Calculations on B2 AuZn (biaxial ε_∥ = +1.6%, (001) plane) with DFT (PBEsol) yield a ρ of 14.17 g/cm3, a mean nearest-neighbor separation of 2.714 Å, a shortest Zn–neighbor distance in the first coordination shell of 2.714 Å, a maximum distance from Zn to its first-shell neighbors of 2.714 Å and an out-of-plane strain ε_⊥ for the (001) orientation of -2.735 %.